With DFT (r2SCAN), we obtain for the Mg_Hf defect in monoclinic HfO2 [P21/c, no. 14] (net magnetization 0 μB (q = 0), 1 μB (q = -1)) (remark: one charge is never the lowest (negative U); one vibration describes it poorly; the host also self-traps holes; from an extrapolated curve; such barriers missed their lab check, and real ones can be far lower) a classical capture barrier from the configuration-coordinate curves (hole capture at charge -1) of 0.61 eV.